## zinc-blende SiGe (F-43m), P on Si's site next to interstitial H, an ordered alloy, charge +1, spin 1/2, about C3v symmetry
PBEsol on HSE06 geometries results
remark: this charge is never the stable one
total germanium spin population: 0.46 electrons
total hydrogen spin population: 0.11 electrons
total phosphorus spin population: 0.15 electrons
total silicon spin population: 0.28 electrons

## hexagonal GeO$_{2}$, nitrogen on the oxygen site, charge 0, spin 1/2, about C1 symmetry
r2SCAN on HSE06 geometries results
total germanium spin population: 0.00 electrons
total nitrogen spin population: 0.91 electrons
total oxygen spin population: 0.09 electrons

## alpha-quartz SiO$_{2}$, germanium on the silicon site complexed with an oxygen interstitial, charge +2, spin 1, about C1 symmetry
PBEsol on HSE06 geometries results
total germanium spin population: 0.00 electrons
total oxygen spin population: 1.98 electrons
total silicon spin population: 0.03 electrons